| formula | space group | system | functional | remark | ρ0 [μΩ cm] | specific residual resistivity of the defects ρ0/c [μΩ cm per % of sites] |
|---|---|---|---|---|---|---|
| RhAl | Pm-3m | randomly placed Cl atoms on Rh sites, 6.1 per 100 lattice sites, or 12% of the Rh sites, atoms at rest, averaged over directions | PBEsol + Kubo-Greenwood | not checked against measurements; many defects may have changed form on relaxing | 186 | 30 |